Simulation summary

tetragonal Cu<sub>2</sub>Au (I4/mmm), (110) surface, 8.6 Å thick film by HSE06 (remark: doubtful: it includes the strain energy of another functional's geometry) → surface formation energy 1.1 J m-2